[phonons alone in PBEsol, at 300 K] AlSiY in P6_3/mmc, No. 194: electron MFP at 300 K = 20.3 nm
[r²SCAN] Ge2KLu2Zn4 in P-3m1, No. 164: ρ = 6.85 g/cc, crystal binding energy relative to isolated atoms = 3.00 eV atom⁻¹, density of states at the Fermi level = 0.398 per eV per atom
[GGA-PBEsol] copper diselenide (CuSe2) in R-3m, No. 166: total magnetic moment per atom = 0.00 μB/atom
[r²SCAN, of the electrons alone, at long wavelengths] K2LiO4V in C2/m, No. 12: optical index n = 1.668, double refraction = 0.031
[r²SCAN+rVV10] L-antimony(III) oxyfluoride: heat of formation = -1.95 eV atom⁻¹
[r²SCAN] lautite (AsCuS) in Pnma, No. 62: ρ = 4.90 g/cc, ΔE vs. competing phases = -24 meV atom⁻¹, crystal binding energy relative to isolated atoms = 3.48 eV atom⁻¹; vs experiment: AsCuS (lautite, Pna21): density = 4.9 g/cm³ (measured)
[PBEsol with the coupling to phonons] Bi4Nb in P4/mcc, No. 124: γ = 7.79 mJ/(mol K²)
[r²SCAN+rVV10] BiI2NaSr in P4/nmm, No. 129: V/N = 36.0 Å³/atom
[r²SCAN] ScCoBN in P4/nmm: computed bandgap energy = 0.00 eV
[HSE] Be2N3Sb in Cmc2_1, No. 36: heat of formation = -0.41 eV atom⁻¹
[r²SCAN+rVV10] PbCl2-type ThS2 in Pnma: heat of formation = -2.33 eV atom⁻¹; vs experiment: formation enthalpy = -626.3 kJ/mol, or -2.164 eV/atom (298 K)
[r²SCAN+U] CoF6LiRb2 in P-3m1, No. 164: computed minimum direct band gap = 3.88 eV